DFT results

compound, space group, functional, real part of the dielectric function at 633 nm, imaginary dielectric function ε_2(633 nm)
Ni3Cu4Zn2, "C2/m, monoclinic", r2SCAN meta-GGA, -7.6, 17
Y3Ni2Si4, "C2/m, monoclinic", r2SCAN meta-GGA, -0.61, 12
Y3In2Te6, "C2/m, monoclinic", r2SCAN+rVV10, 11, 3.2
Ga4Bi3As, "P-43m, cubic", r2SCAN+rVV10, 11, 12
Li4MgPt2Al, "P-4m2, tetragonal", r2SCAN meta-GGA, -16, 11
tetragonal TiIr, -, r2SCAN meta-GGA, 15, 26
HfRhGe, "Pnma, orthorhombic", r2SCAN meta-GGA, 6.1, 22
Rh3Al, "I4/mmm, tetragonal", r2SCAN meta-GGA, -9.2, 35
Nb2V3Ni, R-3m, r2SCAN meta-GGA, 0.71, 34
LaAgSn2, "Cmcm, orthorhombic", r2SCAN meta-GGA, 1.5, 20
La5BiTe4, "I4/mmm, tetragonal", r2SCAN+rVV10, 2.9, 5.1
Np2Se5, "P42/nmc, tetragonal", r2SCAN meta-GGA, 0.79, 4.0
La2In3Bi3, "Pmmm, orthorhombic", r2SCAN+rVV10, -13, 18
NbVMo2, "Pmma, orthorhombic", r2SCAN meta-GGA, -2.4, 27
Ag3Au8In2, "Cmmm, orthorhombic", r2SCAN meta-GGA, -17, 11
YCu3Al2, "P6/mmm, hexagonal", r2SCAN meta-GGA, -5.2, 9.8
Zr2Sn3, "C2/m, monoclinic", r2SCAN meta-GGA, 5.0, 29
ScNiPtGa, "P-6m2, hexagonal", r2SCAN meta-GGA, -2.7, 14
Ca12Rh5, "I4/m, tetragonal", r2SCAN meta-GGA, -3.3, 13
ordered Pt3Ga0.5Al0.5, "P4/mmm, tetragonal", r2SCAN meta-GGA, 12, 37
In4SnBi4, "I4/m, tetragonal", r2SCAN+rVV10, -31, 28
FeNi3Zn2, "P4/mmm, tetragonal", r2SCAN meta-GGA, -8.4, 18
Ca6In5Bi, "Cmmm, orthorhombic", r2SCAN meta-GGA, -9.0, 12
HfPdAg, "I4mm, tetragonal", r2SCAN meta-GGA, 11, 13